Calculated properties

crystal	symmetry	case	theory	remark	result
AlRuO3	Pm-3m	-	PBE	not the ground state	spin polarisation near the Fermi level 22.85 %; shear modulus (Hill average) 79.12 GPa; Young's modulus (Hill average) 204.6 GPa; elastic constant C11 298.9 GPa; transverse speed of sound in a polycrystal 3.708 km/s; elastic Debye temperature 568.8 K
In2GaAlN4	P3m1, no. 156	-	PBEsol	-	volume 13.2 Å³ per atom
SrCoAsO2	P4/mmm, no. 123	-	revPBE	-	density of states within about 0.2 eV of the Fermi level 1.011 states/eV per atom; spin polarisation near the Fermi level -47.34 %; largest spin moment on one atom 1.447 μB
Ag3Cu3Sn2	Pmm2, no. 25	-	LDA	-	bulk modulus 118 GPa
Sn5S3Te2	I4/mmm, no. 139	-	RPBE	doubtful: it includes the strain energy of another functional's geometry	formation energy -0.23 eV per atom
CsCl-type AlIr	-	in the AlCu lattice	PBEsol	doubtful	density of states within about 0.2 eV of the Fermi level 0.238 states/eV per atom
Li2GaAlO4	C2/m, no. 12	-	LDA	-	volume 8.2 Å³ per atom
Sn7Si9	R3m, no. 160	biaxially strained by -1.5% in the (0001) plane	LDA	-	energy relative to the unstrained cell 5.686 meV/atom; mean in-plane stress, positive in tension -2.385 GPa
TiSiO4	Cmmm, no. 65	-	PBE	-	mean electron effective mass 0.83 electron masses
In2GaSb2As	P3m1, no. 156	-	PBEsol	-	formation energy -0.08 eV per atom
LiCoOSe	R3m, no. 160	under 6 GPa	GW (G0W0 from PBE)	-	computed band gap 0.88 eV
Li2TaNbO6	I4mm, no. 107	(001) biaxial strain, ε∥ = +1.5%, ε⊥ = 0	GW (G0W0 from PBE)	-	computed smallest direct gap 3.429 eV